[optB88-vdW//rev-vdW-DF2] decomposition of chemisorbed or physisorbed Ni(CH2CHCH2) to surface-bound Ni(CH2CHCH) and H on Ni/Si-terminated NiSi(111) (remark: this method puts whole depositions too far uphill): reaction energy with each species adsorbed separately = -0.14 eV
[r²SCAN+rVV10] W(110) (clean surface), reaction Al(iBu)3 → C12H26Al* + H* (by C-H scission; Al(iBu)3 = triisobutylaluminium), surface cell area 1.48 nm² (remark: not checked against measurements): E(adsorbed products) − E(separated reactants), with the surface annealed = -4.13 eV
[optB88-vdW//rev-vdW-DF2] the reaction Si2* → 2 Si* on Co/Si-terminated CoSi(100) (remark: not checked against measurements): reaction energy with each species adsorbed separately = 0.29 eV
[r²SCAN+rVV10//rev-vdW-DF2] loss of one H atom from adsorbed SiH2N(CH3)2 to the Mo(321) surface, leaving SiHN(CH3)2* and H* (remark: not checked against measurements): reaction energy with each species adsorbed separately = -0.64 eV
[optB88-vdW//rev-vdW-DF2] the reaction AlClF* → AlCl* + F* on Al/Rh-terminated RhAl(110) (remark: this method puts whole depositions too far uphill): reaction energy with each species adsorbed separately = 0.66 eV
[rev-vdW-DF2//r²SCAN+rVV10] amorphous HfO2 surface with an OH density of 6.7 nm⁻², reaction [I]* + HfCp(NMe2)3 → NMe2* + [I]Hf(C5H5)(NMe2)2 (HfCp(NMe2)3 = (cyclopentadienyl)tris(dimethylamido)hafnium) at a full inhibitor layer of iodoethane (bound by EtI → C2H5* + I*; 1.7 per nm²), less one molecule per cell,, surface cell area 1.19 nm² (remark: not checked against measurements; one patch of a glass that a learned potential made; other bonds change too): E(separated products) − E(separated reactants) = -0.65 eV
[r²SCAN+rVV10//rev-vdW-DF2] loss of one F atom from adsorbed AlF3 to the Ir(111) surface, leaving AlF2* and F* (remark: this method puts whole depositions too far uphill): reaction energy with each species adsorbed separately = 1.14 eV
[optB88-vdW//r²SCAN+rVV10] bare Cu(111), reaction Mo(MeCp)(CO)2(NO) → O* + C8H7MoNO2* (Mo(MeCp)(CO)2(NO) = dicarbonyl(methylcyclopentadienyl)(nitrosyl)molybdenum), 0.88 nm² cell (remark: not checked against measurements): E(adsorbed products) − E(separated reactants), with the surface annealed = -1.67 eV